DFT results

Task: estimate the ωB97M-V/SMD//B3LYP-D4 result for the third transition state in the aqueous cleavage of the Si-H bond of SiH2(CH3)-H (a cluster model of hydrogen-rich SiC or SiCO) by OH⁻ (3 further explicit waters, etchant at 1 mol/L, associative path; at this point: H transfer).
Answer: net atomic charge of the silicon centre from intrinsic atomic orbitals 1.21 e and IAO atomic charge on the departing H atom -0.43 e

Task: estimate the ωB97M-V/SMD//B3LYP-D4 result for the third transition state in the aqueous cleavage of the Si-Si bond of Si(OH)F-Si on an edge of a ten-atom cage cut from silicon and capped with H, as on a (100) face (a cluster model of silicon) by F⁻ with NH4⁺ (3 further explicit waters, etchant at 1 mol/L, its parts already together, associative path; at this point: H transfer).
Answer: net atomic charge of the silicon centre from intrinsic atomic orbitals 1.65 e and IAO atomic charge on the departing Si atom -0.26 e

Task: estimate the ωB97M-V/SMD//B3LYP-D4 result for the third transition state in the aqueous cleavage of the Si-Si bond of SiH(OH)2-SiH3 (a cluster model of silicon) by F⁻ with NH4⁺ (3 further explicit waters, etchant at 1 mol/L, its parts already together, associative path; at this point: H transfer).
Answer: net atomic charge of the silicon centre from intrinsic atomic orbitals 1.71 e and IAO atomic charge on the departing Si atom -0.09 e